Q: What does r2SCAN give for YZn2In2 (I4/mmm, #139)?
A: The average partial charge on yttrium by Bader partitioning is 1.65 e, the average partial charge on zinc by Bader partitioning is -0.55 e and the average partial charge on indium by Bader partitioning is -0.27 e.